Calculated properties

amorphous In-Zn oxide (In:Zn = 1:5), Zn atom (bonded to 4 O; to 5 O without the defect; 4.00 Å from the defect) at an O vacancy holding two H (charge 0; as two H on metals; the missing O was bonded to 4 Zn; nearest metals Zn at 1.7 Å, Zn at 2.0 Å, Zn at 2.1 Å, Zn at 2.6 Å and In at 3.1 Å) | r²SCAN (remark: not checked against measurements; a learned potential made the glass; with the core hole its sign may differ) | Zn 1s BE shift (initial state only) vs. mean Zn BE of the defect-free film: 0.10 eV | initial-state Zn 1s core-level binding energy shift relative to the same atom in the defect-free structure: 0.04 eV
amorphous indium gallium zinc oxide with an atomic ratio of In:Ga:Zn = 2:1:3, Zn atom (bonded to 3 O; to 4 O without the defect; 1.98 Å from the defect) at an O vacancy holding one H (charge -1; as H on metal; the missing O was bonded to 1 In and 3 Zn; nearest metals In at 1.6 Å, Zn at 2.0 Å, Zn at 2.0 Å, Zn at 2.2 Å and Zn at 3.1 Å) | r²SCAN (remark: not checked against measurements; a learned potential made the glass; it may ionize in a larger cell; metals trap two of the electrons, and in HSE06 such forms are almost never as stable as charge +1; without the cell's charged background, about 0.2 eV higher per unit of positive charge; with the core hole its sign may differ) | Zn 1s BE shift (initial state only) vs. mean Zn BE of the defect-free film: 0.29 eV | initial-state Zn 1s core-level binding energy shift relative to the same atom in the defect-free structure: 0.71 eV